Calculated properties

hydrogenated a-SiC containing 42 atom % H (Si40C44H60 supercell), reaction Si-H + H2O → Si-OH + H2 of one molecule with one Si-H bond, at one 1.48 Å bond picked as typical, with the attacked Si bonded to H at 1.48, C at 1.92, C at 1.93 and C at 2.03 Å, and the leaving H to 1 Si, with the molecule beside it, before it reacts
functional: r²SCAN+rVV10
remark: the glass is a bond-switching model
Si–H distance for the scissile bond (attacked to departing atom): 1.48 Å
Si(attacked)–O(molecule) distance: 4.99 Å
internuclear distance r from the transferred H to the O of the attacking molecule: 0.97 Å
H(leaving)–H(transferred) distance: 3.24 Å

silicon-rich hydrogenated amorphous silicon nitride (SiN:H) with 13% H (modelled as Si52N56H16), reaction Si-H + H2O → Si-OH + H2 of one molecule with one Si-H bond, at one 1.49 Å bond picked for a low transition state, with the attacked Si bonded to 1 H, 2 N and 1 Si, and the leaving H to 1 Si, with the molecule beside it, before it reacts
functional: r²SCAN+rVV10
remark: the glass is a bond-switching model
Si–H distance for the scissile bond (attacked to departing atom): 1.51 Å
Si(attacked)–O(molecule) distance: 1.94 Å
internuclear distance r from the transferred H to the O of the attacking molecule: 0.97 Å
H(leaving)–H(transferred) distance: 2.38 Å

hydrogenated amorphous silicon nitride (a-SiN:H, 20 at.% H, Si44N62H26 supercell), reaction Si-H + H2O → Si-OH + H2 of one molecule with one Si-H bond, at one 1.49 Å bond picked for a low transition state, with the attacked Si bonded to 1 H and 3 N, and the leaving H to 1 Si, with the molecule beside it, before it reacts
functional: r²SCAN+rVV10
remark: the glass is a bond-switching model
Si–H distance for the scissile bond (attacked to departing atom): 1.48 Å
Si(attacked)–O(molecule) distance: 3.32 Å
internuclear distance r from the transferred H to the O of the attacking molecule: 0.97 Å
H(leaving)–H(transferred) distance: 2.61 Å